| compound | space group | system | method | remark | result |
|---|---|---|---|---|---|
| gaseous MgEtCl | - | name: chloro(ethyl)magnesium | ωB97X-D3(BJ) | - | Mg–C distance (center to ligand) 2.079 Å; interatomic distance d(Mg-Cl) 2.192 Å; C–Mg–Cl interatomic angle 179 ° |
| α-aluminium oxide | R-3c, rhombohedral | Fe_i, q = +2, w/o free-carrier scattering, directional avg. | r²SCAN + T-matrix and Boltzmann transport | this method missed its lab check on dopants that give free carriers; the defect's scattering is probably a little low | κ_lat(300 K) at a defect concentration of 1×10¹⁷ cm⁻³ 39.5 W/mK; lattice thermal conductivity at room temperature for a defect concentration of 1 × 10¹⁸ cm⁻³ 39.4 W/mK; lattice thermal conductivity at room temperature for a defect concentration of 1 × 10¹⁹ cm⁻³ 38.3 W/mK; kph (300 K, defect conc. 1e20 cm⁻³) 31.2 W/mK; phonon thermal conductivity at room temperature and a defect density of 1 × 10²¹ cm⁻³ 16.7 W/mK |
| a-In-Zn-O (cation ratio In:Zn = 5:1) | - | O atom (neighbours In at 2.19 Å (which has 5 O), In at 2.19 Å (6 O), In at 2.23 Å (4 O), In at 2.38 Å (6 O); 2.92 Å from the defect) at an O vacancy (charge +1; the missing O was bonded to 4 In; nearest metals In at 1.9 Å, In at 2.1 Å, In at 2.4 Å, In at 2.9 Å and In at 3.7 Å) | LAK on r²SCAN geometries | a learned potential made the glass; it may ionize in a larger cell; this form is never the stable one in HSE06 | s-projected atomic spin population (PAW sphere) 0.009 electrons; α minus β p-electron population in the atom's PAW sphere 0.066 electrons |
| Au adatom on freestanding 1H-MoS2 (monolayer, ε = 2% biaxial tension) with one S vacancy on each side, nearest to each other | - | adsorption site, 79-atom periodic sheet | r²SCAN+rVV10 | - | E_HOMO vs. vacuum level on the side with the atom -5.28 eV; lowest unoccupied level relative to vacuum on the atom side -4.78 eV |